Simulation summary

[HSE06 ΔSCF on r2SCAN+rVV10 geometries] clean (-111)-oriented monoclinic HfO2 surface, F atom (in CF; bonded to C) of reacted CF2 (split into CF (on Hf and O) and F (on Hf)), surface coverage 0.76 nm⁻² (remark: not checked against measurements; other products may be lower): F 1s core-electron binding energy shift (ΔCEBE) relative to F bound to C in an isolated CF2 molecule = -3.23 eV
[PBEsol ΔSCF on r2SCAN geometries] quartz-type germanium oxide, Hf_Ge-F_O associate, charge +1, atom: F with 1 Ge at 1.73 Å, part of the defect (remark: such values missed their lab check, which had only other elements): F 1s BE shift referenced to the fluorine-on-oxygen defect with charge +1 = -2.01 eV
[PBEsol ΔSCF on r2SCAN+rVV10 geometries] hydroxylated wurtzite ZnO(0001), with 5.6 bridging OH per nm², F atom (bonded to Mo, and to Zn of the surface) of intact adsorbed MoF6, coverage 0.92 per nm² (remark: not checked against measurements; the slab has an unscreened polarization field; partly dissociated, with a bond stretched by over 18%; a bond of the surface opens): F 1s core-electron binding energy shift (ΔCEBE) relative to F bound to Mo in an isolated MoF6 molecule = -5.89 eV
[PBEsol ΔSCF on r2SCAN+rVV10 geometries] clean GaAs(110) slab, F atom (bonded to B; F-B 1.38 Å; one of 2 alike) of intact adsorbed BF3, surface coverage 0.74 nm⁻² (remark: not checked against measurements): F 1s core-electron binding energy shift (ΔCEBE) relative to F bound to B in an isolated BF3 molecule = -3.96 eV
[HSE06 ΔSCF on r2SCAN+rVV10 geometries] bare MgO(100), F atom (bonded to Cl) of intact adsorbed ClF3, coverage 0.71 per nm² (remark: not checked against measurements; at best metastable, as a reacted form is lower; less sure, as electrons probably drifted into a level that the hole pulls down): F 1s core-level shift relative to F bonded to Cl in gas-phase ClF3 (heavy-atom neighbor at 1.61 Å) = -6.53 eV
[all-electron r2SCAN ΔSCF on r2SCAN+rVV10 geometries] gaseous trifluoromethane (CHF3), F atom (bonded to C; one of 3 alike), isolated molecule: F 1s core-electron binding energy shift (ΔCEBE) relative to F bound to H in an isolated HF molecule = 0.25 eV
[HSE06 ΔSCF on r2SCAN+rVV10 geometries] (111) face of silicon in which each topmost atom carries one CH3, F atom (bonded to C of the surface) of reacted F2 (split into CH3F (with CH3 from the slab, with no bond to the surface) and F (on Si)), surface coverage 0.87 nm⁻² (remark: not checked against measurements; other products may be lower): chemical shift ΔEb of the fluorine 1s binding energy relative to fluorine bonded to fluorine in F2 vapour = -5.61 eV
[HSE06 ΔSCF on r2SCAN+rVV10 geometries] bare 4H-SiC(11-20), F atom (bonded to Si of the surface) of reacted HF (split into F (on Si) and H (on C)), coverage 0.93 per nm² (remark: not checked against measurements; other products may be lower): F 1s core-electron binding energy shift (ΔCEBE) relative to F bound to H in an isolated HF molecule = -3.82 eV
[PBEsol ΔSCF on r2SCAN geometries] A-lanthanum(III) oxide, N_O-F_O associate, charge -2, on the O site with 6 La at 2.73 Å and the O site with 4 La at 2.37 to 2.45 Å, atom: F with 6 La at 2.70 to 2.98 Å, 5 O at 2.96 to 3.10 Å and 1 N at 3.11 Å, part of the defect (remark: such values missed their lab check, which had only other elements; less sure, as charge may have moved towards the hole): F 1s BE shift referenced to the fluorine-on-oxygen defect with charge +1 = -0.48 eV
[HSE06 ΔSCF on r2SCAN+rVV10 geometries] clean GaN(10-10) slab, F atom (in F3S; bonded to S; F-S 1.67 Å) of reacted SF6 (split into F3S (on N), F (on N) and 2 × F (on Ga)), surface coverage 1.01 nm⁻² (remark: not checked against measurements; other products may be lower): F 1s core-electron binding energy shift (ΔCEBE) relative to F bound to S in an isolated SF6 molecule = -5.24 eV
[HSE06 ΔSCF on r2SCAN+rVV10 geometries] bare α-Al2O3(0001), F atom (bonded to Al of the surface; F-surface Al 1.66 Å) of the adsorbed product of the step WF5* → WF4* + F* (earlier: WF6 dissociates at its bond to F), coverage 0.73 per nm² (remark: not checked against measurements; the product may have lower forms): F 1s core-electron binding energy shift (ΔCEBE) relative to F bound to W in an isolated WF6 molecule = -5.04 eV
[PBEsol ΔSCF on r2SCAN+rVV10 geometries] clean (-111)-oriented monoclinic ZrO2 surface, F atom (in C4F4; bonded to C; F-C 1.35 Å; one of 2 alike) of reacted hexafluorobutadiene (split into C4F4 (on O and Zr) and 2 × F (on Zr)), surface coverage 0.75 nm⁻² (remark: not checked against measurements; other products may be lower): core-level F 1s binding-energy shift (relative to F bonded to C in gaseous C4F6, a weighted mean over 6 such atoms) = -2.14 eV
[r2SCAN ΔSCF on r2SCAN+rVV10 geometries] bare anatase TiO2(101), F atom (bonded to C; one of 4 alike) of intact adsorbed hexafluorobutadiene, coverage 0.86 per nm² (remark: not checked against measurements; at best metastable, as a reacted form is lower): shift in F 1s binding energy relative to F–C in gaseous C4F6 at 1.31 Å bond length = -0.30 eV, initial-state part of the F 1s shift (relative to F bonded to C in gaseous C4F6, F-C 1.31 Å) = 0.67 eV, final-state (screening) part of the F 1s shift (relative to F bonded to C in gaseous C4F6, F-C 1.31 Å) = -0.97 eV
[r2SCAN ΔSCF on r2SCAN+rVV10 geometries] Si0.5Ge0.5(100) with Si–OH and Ge–H on every dimer, alternating sides along the dimer row, F atom (in F5W; bonded to W; accepting an H bond from O; one of 5 alike) of the adsorbed product of the step O-H* + WF6 → O-WF5* + HF, surface coverage 0.82 nm⁻² (remark: not checked against measurements; one random arrangement of the alloy; the product may have lower forms; less sure, as electrons probably drifted into a level that the hole pulls down): F 1s core-electron binding energy shift (ΔCEBE) relative to F bound to W in an isolated WF6 molecule = -3.53 eV, core-hole screening part of the F 1s CLS relative to F bonded to W in an isolated WF6 molecule = -2.14 eV